Calculated properties

Within hybrid DFT (HSE06), an O vacancy with added H near the interface of SiO2 on the polar faces of 4H-SiC (0.9 Å into the amorphous SiO2 from interface 1, the Si face, (0001), of 4H-SiC against SiO2) (remark: one site in one model; the passivant doesn't stay bonded at the defect; this method missed its lab check) is found to have an isotropic C-13 hyperfine coupling of the atom with the most spin (charge state 0) of 93.1 MHz. The etch step (*Si)3SiF + CF3(g) → (*Si)2SiF(CF3) + *Si• (CF3• breaking the Si-Si back bond) on Si(111) whose top-layer Si atoms each carry one F (1.15 nm^2 surface supercell) was studied in HSE06-D3(BJ)//r²SCAN+rVV10 (remark: this method missed its lab check on barriers; its electronic state is in doubt; semilocal DFT tends to lower or remove radicals' barriers), where its reverse barrier (from an intermediate) equals 0.72 eV.